Calculated properties

| crystal | space group | case | functional | remark | Fermi velocity averaged over the Fermi surface [×10⁵ m/s] |
|---|---|---|---|---|---|
| LuCu5 | F-43m | r2SCAN structure | r2SCAN | - | 4.41 |
| 1T''-NbTe2 | - | r²SCAN geometry, b < c < a setting | r2SCAN+SOC | without dispersion, so weakly bound layers or chains may lie too far apart | 3.38 |
| orthorhombic NbSrO3 | - | r²SCAN geometry, a < c < b setting | LAK | - | 6.39 |
| YIrGe2 | Immm | r2SCAN structure, axes a < b < c | PBEsol | - | 5.20 |
| CdRh2La2 | P4/mbm | relaxed using the r2SCAN functional | r2SCAN | - | 3.48 |
| PdLaAs | P6_3/mmc | relaxed using the r2SCAN functional | r2SCAN+SOC | - | 3.64 |
| Sc2BC2 | I4/mmm | relaxed using the r2SCAN functional | PBEsol | - | 4.57 |
| Ni3Bi2Se2 | C2/m | r2SCAN structure, axes c < b < a | HSE06 | - | 7.95 |
| InPd5P | P4/mmm | relaxed using the r2SCAN functional | PBEsol | - | 6.83 |
| Ir | - | relaxed using the r2SCAN functional | r2SCAN+SOC | - | 8.18 |
| Al2Pd | Fm-3m | relaxed using the r2SCAN functional | HSE06 | - | 13.1 |
| Sn3Sr | R-3m | relaxed using the r2SCAN functional | HSE06 | - | 6.85 |
| SnPdY | Pnma | DFT-r2SCAN optimised structure, b0 < a0 < c0 | r2SCAN | - | 5.62 |
| Os4BaSb12 | Im-3 | relaxed using the r2SCAN functional | LAK | - | 2.60 |
| Ta6S | P-1 | r²SCAN geometry, a < c < b setting | r2SCAN+SOC | - | 2.13 |
| Rh3La4 | I-43d | relaxed using the r2SCAN functional | r2SCAN+SOC | - | 2.79 |